Computed values

Calculations on Ti$_2$PdCu$_2$Zn$_2$ (R$\bar{3}$m, #166) with r²SCAN yield a plasma frequency of 3.15 eV, a v$_F$,rms of 4.19 ×10⁵ m/s, an interconnect figure of merit ρλ of 21.8 ×10⁻¹⁶ Ω m², an ω$_p$,min of 3.14 eV, a highest plasma frequency ω$_p$ in any direction of 3.17 eV and a product of bulk resistivity and mean free path (ρ$_{0λ}$) along the optimal axis of 21.1 ×10⁻¹⁶ Ω m².